Calculated properties

* ZnO (wurtzite), Na content 8.33% and Al content 8.33% of cation sites, stress-free, one quasi-random Zn40Na4Al4O48 cell: HSE06 on r2SCAN+rVV10 geometries (remark: this method missed its lab check) calculated energy band gap (counting any defect levels) 2.47 eV
* tetragonal P42/nmc Hf0.5Zr0.5O2 co-doped with Al on 3.12% of cation sites and H on 1.56% of anion sites, stress-free, one quasi-random Zr16Hf15AlO63H cell: HSE06 on r2SCAN+rVV10 geometries (remark: not checked against measurements) calculated energy band gap (counting any defect levels) 5.86 eV
* polar orthorhombic (Pca21) ZrO2 with Er on 6.25% of the cation sites and compensating vacancies on 1.56% of the O sites, (111) film at +2% biaxial strain, one quasi-random Zr30Er2O63 cell, uniform polarization reversal with the polar and spacer layers swapping roles: HSE06 on r2SCAN+rVV10 geometries (remark: 4f levels left out) calculated energy band gap (at the transition state) 5.13 eV
* polar orthorhombic (Pca21) HfO2 with Al on 12.5% of the cation sites and compensating vacancies on 3.12% of the O sites, clamped to the polar phase's (001) plane at +2% biaxial strain, in its own lowest orientation, one quasi-random Hf28Al4O62 cell: HSE06 on r2SCAN+rVV10 geometries (remark: not checked against measurements; the best-oriented polar phase is strongly distorted) calculated energy band gap (counting any defect levels) 5.48 eV
* Y,V-codoped polar orthorhombic HfO2 (Pca2₁) with 9.38% Y and 9.38% V on the cation sites, stress-free, one quasi-random Hf26Y3V3O64 cell: DFT-PBEsol (remark: not checked against measurements) calculated energy band gap (counting any defect levels) 1.92 eV
* tetragonal (P42/nmc) HfO2 doped with Ca on 3.12% of the cation sites, with compensating vacancies on 1.56% and uncompensated vacancies on 3.12% of the O sites, stress-free, one quasi-random Hf31CaO61 cell: HSE06 on r2SCAN+rVV10 geometries (remark: not checked against measurements; the tetragonal cell is distorted, and is tetragonal only on average) calculated energy band gap (counting any defect levels) 1.81 eV
* bilayer of α-In2Se3-type Al2Te3 (fourfold side down) on α-In2Se3-type Al2Te3 (fourfold side up) in AcBbA CbBaC stacking, sites lettered from the bottom, anions in capitals: HSE06 on r2SCAN+rVV10 geometries (remark: not checked against measurements) calculated energy band gap 1.35 eV
* Ge/Ti co-doped tetragonal ZrO2 (P42/nmc) with 6.25% Ge and 6.25% Ti on the cation sites, stress-free, one quasi-random Zr28Ge2Ti2O64 cell: HSE06 on r2SCAN+rVV10 geometries (remark: not checked against measurements) calculated energy band gap (counting any defect levels) 4.64 eV
* ZnO in the flat-layer P6_3/mmc-type hexagonal structure (planarity imposed), 8.33% of cation sites occupied by Be, clamped to the wurtzite phase's (0001) plane at +3% biaxial strain, one quasi-random Zn44Be4O48 cell: HSE06 on r2SCAN+rVV10 geometries (remark: this method missed its lab check) calculated energy band gap (counting any defect levels) 3.04 eV
* polar orthorhombic (Pca21) HfO2 with Sc on 6.25% of the cation sites and compensating vacancies on 1.56% of the O sites, (001) film at +1% biaxial strain, one quasi-random Hf30Sc2O63 cell, uniform polarization reversal through the tetragonal structure: HSE06 on r2SCAN+rVV10 geometries (remark: the tetragonal structure is distorted) calculated energy band gap (at the transition state) 5.61 eV
* antipolar Pbca phase of ZrO2 with 3.12% cation-site Sc and 1.56% anion-site H substitution, stress-free, one quasi-random Zr31ScO63H cell: r2SCAN+rVV10 (remark: not checked against measurements) calculated energy band gap (counting any defect levels) 4.29 eV
* Ti-substituted Pca2₁ ZrO2, 12.5% of cation sites, clamped to the polar phase's (111) plane at +2% biaxial strain, in its own lowest orientation, one quasi-random Zr28Ti4O64 cell: HSE06 on r2SCAN+rVV10 geometries (remark: not checked against measurements; the best-oriented polar phase is strongly distorted) calculated energy band gap (counting any defect levels) 4.77 eV
* monoclinic P21/c Hf0.5Zr0.5O2 co-doped with Ba (6.25%) and Ta (12.5%) on the cation sublattice, stress-free, one quasi-random Hf13Zr13Ta4Ba2O64 cell: HSE06 on r2SCAN+rVV10 geometries (remark: not checked against measurements; the monoclinic phase is strongly distorted) calculated energy band gap (counting any defect levels) 4.94 eV
* anatase-phase TiO2 in which 3 V and 1 Li replace Ti atoms in a cell of 16 formula units, lowest arrangement found, stress-free, space group P1: DD-PBE0 on r2SCAN+rVV10 geometries (remark: not checked against measurements) calculated energy band gap 3.23 eV
* 6-layer stack of BN in Ab Bc Ca Ab Ca Ab stacking, sites lettered from the bottom, anions in capitals: DFT (LDA) (remark: not checked against measurements) calculated energy band gap 3.85 eV
* 16-formula-unit rock-salt MgO supercell with 2 Ga_Mg and 1 V_Mg, lowest arrangement found, stress-free, space group I4/mmm: HSE06 on r2SCAN+rVV10 geometries (remark: not checked against measurements) calculated energy band gap 5.97 eV